DFT results

[HSE] oxygen vacancy near the a-HfO2/a-Al2O3 interface, 0.5 Å deep in the a-Al2O3 layer measured from interface 2, bonded to 2 Al and 1 Hf (remark: one site in one model; a metastable level; the glass itself may hold the carrier; this method missed its lab check; includes rebonding): vertical charge transition level above the VBM of amorphous HfO2 (charge -1 → 0) = 3.59 eV, E(q = 0, geometry of q = -1) − E(q = 0, relaxed geometry) = 1.44 eV, 1D configuration coordinate offset ΔQ, charge states 0/-1 = 8.1 amu^½ Å
[HSE] interstitial H atom in the vicinity of the a-HfO2/a-SiO2 interface, z = 2.5 Å into a-SiO2 (z = 0 at interface 2), nearest bonded atoms 1 O at q = +1 and 1 Si at q = -1 (remark: one site in one model; a metastable level; includes a wider rearrangement of the stack; the H stays a proton, with its electrons on the stack's own atoms; this method missed its lab check; includes rebonding): vertical charge transition level above the VBM of amorphous HfO2 (charge 0 → +1) = 0.51 eV, E(q = +1, geometry of q = 0) − E(q = +1, relaxed geometry) = 4.44 eV, 1D configuration coordinate offset ΔQ, charge states +1/0 = 19.4 amu^½ Å